At the r2SCAN+rVV10 level, a surface Ta atom (bonded to 10 Ta, and to N and 2 F of the adsorbate; 0.2 Å above the adsorbate-free surface's top heavy atom) beside reacted NF3 (split into N (on Ta) and 3 × F (on Ta)) on bare Ta(110) (coverage 0.81 per nm²) (remark: other products may be lower) shows a shortest bond length Ta-Ta of 2.79 Å, a longest bond length Ta-Ta of 3.96 Å, a bond length Ta-N (to the adsorbate) of 1.98 Å, a shortest bond length Ta-F (to the adsorbate) of 2.14 Å and a longest bond length Ta-F (to the adsorbate) of 2.17 Å.